DFT results

Crystal	Symmetry	System	Theory	Average volume per atom [Å^3/atom]
Au4Na2KCs	Pmmm	superlattice period 2 + 2	GGA-PBE	28.9